We ran r2SCAN-D4//ωB97X-D3(BJ) on the gas-phase dissociative ionization e⁻ + YCl2(OtBu) → YCl2⁺ + OtBu + 2 e⁻ (remark: not checked against measurements) and found that its thermochemical threshold energy at 0 K is 11.51 eV.
When the ligand transfer O* + PF5 → O-PF4* + F*, which hands F to a top Si atom (originally bonded to 4 O) on a-SiO2, 1.4 free OH per square nanometre (1.45 nm² cell) is calculated with transition-state theory on ωB97M-V//r2SCAN+rVV10 (remark: not checked against measurements; one patch of a glass that a learned potential made; the site is in a strained three-membered ring; the surface is metastable, as it has a lower form), the log10 of the rate of crossing the barrier in s⁻¹ (from the gas at 1 Torr, per free site, 150 °C) is 1.4, the log10 of the rate of crossing the barrier in s⁻¹ (from the gas at 1 Torr, per free site, 250 °C) is 1.2, the log10 of the rate of crossing the barrier in s⁻¹ (from the gas at 1 Torr, per free site, 350 °C) is 1.1, the log10 of the rate constant of crossing the barrier in s⁻¹ (from the adsorbed state, 150 °C) is 7.2, the log10 of the rate constant of crossing the barrier in s⁻¹ (from the adsorbed state, 250 °C) is 8.1 and the log10 of the rate constant of crossing the barrier in s⁻¹ (from the adsorbed state, 350 °C) is 8.7.
When the reaction P=O + H2 → P(H)-OH of one molecule with one P=O bond in amorphous phosphosilicate with a 1:8 phosphorus-to-silicon atom ratio (represented by Si32P4O74) (at one 1.45 Å bond picked for a low transition state, with the attacked P bonded to 4 O, and the double bond's O to 1 P) is calculated with PBE0-D3(BJ) on r2SCAN+rVV10 geometries (remark: barely checked against measurements; the glass is a bond-switching model; other bonds change too; probably about 0.2 eV too low, to judge by coupled cluster on molecules; the highest of 2 saddles; a higher saddle may lie on the way), the transition-state energy (relative to the free gas and the empty glass) is 1.62 eV and the activation barrier (from the molecule's lowest state beside the bond) is 1.48 eV.
We ran r2SCAN+rVV10 on the etch step *AlF + HF(g) → *AlF-F + H (on 1 O), where F is shared with Al (HF splitting its H-F bond; once the site has reacted with 1 HF) on Al2O3(1-102) (α phase, clean surface) (1.22 nm² cell) and found that its change in the cell's outward dipole (after the step, with any gaseous product gone, from the surface before the step) is 0.15 e Å.
We ran LDA on PBEsol geometries on randomly distributed substitutional Ag on Al sites in NiAl (space group Pm-3m) (6.1 per 100 lattice sites, or 12% of the Al sites) and found that its density of states at the Fermi level is 0.46 states/(eV atom).
We ran rev-vdW-DF2 on adsorbed SiH3N(CH3)2 on the Si-terminated tetragonal-phase WSi2(112) slab with a preadsorbed N(CH3)2 coverage of 4.0 nm⁻² (1.24 nm² cell) and found that its net Bader charge on the adsorbate is 0.01 e, its work function change on adsorption is -0.11 eV and its highest harmonic wavenumber of the adsorbate is 3001 cm-1.
We ran DD-PBE0 on r2SCAN geometries on Co_i in amorphous Si4O5N2 (Fermi level at mid-gap) (remark: not checked against measurements; a learned potential made the glass) and found that its most stable charge state is 1 e.
When an O atom (bonded to 2 Ga and 1 Zn at 1.82 to 2.05 Å) in amorphous gallium-zinc oxide (1:5 Ga:Zn) (defect-free, quenched sample 4) is calculated with r2SCAN with semicore states (remark: such values missed their lab check; a learned potential made the glass), the quadrupole coupling C_Q of ¹⁷O is 5.31 MHz.
We ran HSE06 on r2SCAN geometries on an O atom (bonded to 1 In and 2 Ga; 2.71 Å from the defect) at an O vacancy holding one H (charge +1; as H on metal; the missing O was bonded to 2 Ga; nearest metals Ga at 1.8 Å, Ga at 2.0 Å, Ga at 2.7 Å, In at 3.3 Å and In at 3.6 Å) in amorphous In-Ga oxide (In:Ga = 1:2) (remark: such values missed their lab check; a learned potential made the glass) and found that its quadrupole coupling C_Q of ¹⁷O is 5.56 MHz.
When an O atom (neighbours Zn at 1.91 Å (which has 3 O), Zn at 2.07 Å (4 O), Zn at 2.14 Å (4 O), In at 2.14 Å (5 O); 2.35 Å from the defect) at an O vacancy (charge +2; the missing O was bonded to 1 In and 3 Zn; nearest metals Zn at 1.7 Å, Zn at 1.9 Å, Zn at 2.5 Å, In at 2.7 Å and Zn at 3.3 Å) in amorphous indium-zinc oxide (1:5 In:Zn) is calculated with HSE06 on r2SCAN geometries (remark: such values missed their lab check; a learned potential made the glass; includes a lasting rearrangement of the glass), the quadrupole coupling C_Q of ¹⁷O is -3.35 MHz and the field-gradient asymmetry η is 0.62.
When the recoil ejection of O from the surface of fluorinated monoclinic HfO2(-111) surface with 18.3 F atoms per nm² (kick along the outward normal to the O atom, which has 4 O-Hf bonds to the surface and lies 2.94 Å below the highest atom, 1.31 nm² cell at 0 K, one trajectory after a recoil of 18.95 eV) is calculated with r2SCAN molecular dynamics, the magnetic moment within the O's atomic spheres (at 3.61 fs) is 0.00 μB, the magnetic moment within the O's atomic spheres (at 7.53 fs) is 0.00 μB, the magnetic moment within the O's atomic spheres (at 11.42 fs) is 0.27 μB, the magnetic moment within the O's atomic spheres (at 17.45 fs) is 0.29 μB, the magnetic moment within the O's atomic spheres (at 24.92 fs) is 1.03 μB and the magnetic moment within the O's atomic spheres (at 35.44 fs) is 1.27 μB.
When GaMe3 adsorbed on bare Si(111), with adatoms and rest atoms (2×2) (coverage 0.65 per nm², reacted: split into GaC2H6 (on Si) and CH3 (on Si), 1 Ga-C bond opened) is calculated with RPBE-D3//r2SCAN+rVV10 (remark: the same calculation in r2SCAN+rVV10 missed its lab check; other products may be lower), the reactive adsorption energy from the gas (negative if exothermic) is -2.23 eV.